Computed values

Calculations on substitutional Ge at a site 0.7 Å below the Mo(111) surface with rev-vdW-DF2 (remark: this method missed its lab check on pure metals) yield an E$_{sub}$ (Ge replacing Mo, solid Ge and Mo as references) of -0.94 eV and a seg. energy (ref. like site at depth 5.2 Å, negative favors this site) of -1.36 eV.